Relaxed structures from a DFT study of these cases:
- bulk polar (Pca21) Hf0.5Zr0.5O2; ordered alloy, stress-free
- bulk bcc Cr; stress-free
- a shorted capacitor of polar (Pca21) Hf0.5Zr0.5O2 (001) between Cr(110) electrodes; 8 cation planes thick, ordered alloy, bcc Cr strained to fit the film, abrupt single-domain model

They can include metastable forms, forms that only their symmetry keeps from distorting, and reference structures, such as a clean host or a free molecule. Many lattices were held, and may come from another functional. Learned potentials proposed many of the starting structures, and made any amorphous part.

A periodic stack of film and electrode (75 Cr, 24 Hf, 96 O and 24 Zr atoms), relaxed in r2SCAN+rVV10 with its third lattice vector free:
219
Lattice="5.2469 5.0351 0 -5.2423 10.0702 0 1.1077 -2.2281 30.9558" pbc="T T T"
Hf -0.159 4.933 0.008
Hf 5.086 4.957 0.025
O -1.834 5.976 0.702
O -1.8 11.001 0.655
O 0.806 11.644 0.678
O 0.815 1.526 0.778
O 3.456 6.004 0.797
O 0.812 6.529 0.785
O -1.191 8.555 1.135
O 1.402 9.03 1.122
O -1.199 3.542 1.185
O 1.405 3.995 1.208
O -3.817 9.015 1.15
O -1.177 13.607 1.195
Hf 0.185 2.589 2.495
Zr -2.445 4.948 2.485
Zr 2.8 4.954 2.518
Hf 0.179 7.616 2.477
Zr -2.445 10.012 2.461
Hf 0.198 12.671 2.482
O 1.952 1.622 3.204
O -0.686 5.948 3.214
O 4.575 5.95 3.243
O -3.301 6.653 3.174
O 1.933 6.652 3.215
O -0.662 10.977 3.171
O -1.381 3.582 3.732
O 3.877 3.571 3.741
O 1.221 3.962 3.749
O -1.382 8.624 3.702
O -4.016 9.012 3.718
O 1.224 9.004 3.705
Zr 2.472 2.596 5.038
Hf -0.157 4.935 5.023
Hf 5.098 4.934 5.024
Zr -2.767 7.63 5.01
Zr 2.473 7.624 5.028
Hf -0.149 9.973 4.998
O 0.708 1.599 5.731
O -1.918 5.91 5.691
O 3.334 5.906 5.701
O 0.7 6.638 5.717
O -1.904 10.942 5.683
O 0.703 11.678 5.699
O -1.2 3.562 6.274
O 4.045 3.564 6.279
O 1.398 3.974 6.28
O -1.195 8.598 6.255
O -3.838 9.001 6.265
O 1.399 9.011 6.256
Hf 0.19 2.606 7.549
Zr -2.438 4.946 7.548
Hf 0.186 7.639 7.536
Zr -2.433 9.987 7.543
Hf 0.194 12.676 7.54
Zr 2.812 4.947 7.557
O 1.963 1.643 8.204
O -0.662 5.931 8.228
O 4.587 5.931 8.238
O -3.29 6.675 8.204
O 1.958 6.678 8.197
O -0.655 10.967 8.226
O -1.361 3.569 8.802
O 3.89 3.566 8.807
O 1.242 3.98 8.81
O -1.36 8.606 8.794
O -4.003 9.016 8.806
O 1.241 9.014 8.794
Zr 2.473 2.603 10.082
Hf -0.156 4.931 10.071
Hf 5.09 4.935 10.075
Zr -2.771 7.63 10.069
Zr 2.472 7.62 10.07
Hf -0.151 9.969 10.06
O 0.695 1.622 10.734
O -1.938 5.889 10.709
O 3.311 5.882 10.705
O 0.68 6.66 10.722
O -1.922 10.926 10.713
O 0.699 11.683 10.75
O -1.208 3.55 11.332
O 4.038 3.552 11.339
O 1.393 3.982 11.337
O -1.206 8.594 11.333
O -3.848 9.006 11.346
O 1.387 9.009 11.322
Hf 0.203 2.598 12.588
Zr -2.445 4.931 12.582
Zr 2.83 4.95 12.615
Hf 0.202 7.635 12.578
Zr -2.422 9.994 12.587
Hf 0.204 12.677 12.588
O 2.017 1.678 13.192
O -0.65 5.895 13.188
O 4.657 5.858 13.167
O 1.987 6.715 13.161
O -0.615 10.929 13.232
O -3.273 6.685 13.258
O 3.933 3.519 13.879
O -1.356 3.55 13.858
O 1.266 3.995 13.854
O -1.343 8.583 13.879
O -3.976 9.023 13.905
O 1.267 9.013 13.865
Hf -0.18 4.963 15.042
Zr 2.453 2.621 15.121
Hf 5.072 4.934 15.097
Zr -2.775 7.644 15.122
Zr 2.436 7.611 15.128
Hf -0.168 9.952 15.084
O 3.233 5.777 15.428
O 0.643 1.688 15.534
O 0.584 6.756 15.584
O -1.941 5.92 15.711
O -1.901 10.939 15.686
O 0.691 11.668 15.801
O 3.97 3.537 16.437
O -1.242 3.577 16.37
O 1.283 4.084 16.394
O 1.301 9.128 16.414
O -1.292 8.648 16.484
O -3.921 8.969 16.514
Hf 0.192 2.579 17.481
Zr 2.805 4.988 17.506
O 2.229 7 17.55
Zr -2.382 4.859 17.586
Hf 0.21 7.697 17.554
Zr -2.519 10.087 17.613
Hf 0.132 12.619 17.557
O 2.12 1.961 17.75
O 4.738 5.754 17.74
O -0.674 5.963 18.133
O -3.433 6.539 18.439
Cr 2.523 7.21 19.41
Cr 2.083 2.188 19.716
Cr 4.808 5.703 19.696
Cr 0.262 5.418 19.841
Cr -1.714 6.665 19.803
Cr 1.054 10.307 19.902
Cr -1.369 8.929 20.033
Cr -1.072 11.216 20.002
Cr 0.014 3.175 20.131
Cr 4.526 3.472 20.092
Cr 2.334 4.497 20.136
Cr -3.834 7.641 20.052
Cr 1.624 -0.193 20.166
Cr -2.113 4.145 20.173
Cr 0.713 8.001 20.195
O 3.181 6.127 20.784
Cr -2.986 5.89 22.038
Cr 1.558 6.205 22.033
Cr -0.529 7.171 22.044
Cr 0.518 -0.847 22.119
Cr 2.95 0.515 22.079
Cr 0.871 1.491 22.086
Cr -1.248 2.445 22.056
Cr 3.3 2.794 22.108
Cr 1.206 3.812 22.083
Cr -0.884 4.896 22.061
Cr -2.628 8.202 22.071
Cr 1.9 8.59 22.118
Cr -0.2 9.586 22.111
Cr 0.172 11.882 22.068
Cr 3.723 5.081 22.243
Cr -0.014 3.158 24.128
Cr -2.096 4.176 24.096
Cr 0.352 5.514 24.104
Cr -1.752 6.535 24.119
Cr 2.796 6.847 24.135
Cr -3.847 7.534 24.116
Cr 0.697 7.854 24.115
Cr -1.398 8.88 24.109
Cr 1.043 10.233 24.128
Cr 1.745 -0.183 24.154
Cr -0.356 0.819 24.162
Cr 2.084 2.158 24.162
Cr 4.544 3.473 24.201
Cr 2.432 4.502 24.152
Cr -1.056 11.228 24.152
Cr -2.995 5.846 26.113
Cr 1.92 8.542 26.132
Cr -0.179 9.52 26.143
Cr 0.517 -0.859 26.173
Cr 2.955 0.475 26.208
Cr 0.877 1.5 26.231
Cr -1.215 2.502 26.162
Cr 3.33 2.831 26.211
Cr 1.213 3.872 26.206
Cr -0.874 4.853 26.154
Cr 1.562 6.195 26.219
Cr -0.527 7.164 26.151
Cr -2.627 8.199 26.193
Cr 0.177 11.878 26.205
Cr 3.665 5.194 26.264
Cr -2.119 4.185 28.058
Cr -3.786 7.643 28.095
Cr 0.678 7.984 28.137
Cr -0.363 0.71 28.179
Cr 2.044 2.23 28.212
Cr -1.78 6.512 28.17
Cr -1.399 8.963 28.237
Cr -0.949 11.174 28.159
Cr 1.798 -0.206 28.328
Cr -0.082 3.203 28.273
Cr 2.45 4.448 28.253
Cr 2.788 6.954 28.313
Cr 1.106 10.203 28.282
Cr 4.492 3.488 28.364
Cr 0.346 5.485 28.354
O -0.443 6.954 29.518
O -0.814 1.896 29.625
O 1.898 5.813 29.611
O -3.3 6.448 29.581
O 1.792 1.147 29.778
O 4.485 2.051 29.792
Zr 3.554 0.387 30.908
Zr 3.586 5.329 30.929
Zr -1.651 5.371 30.891
Hf 0.973 7.763 30.951
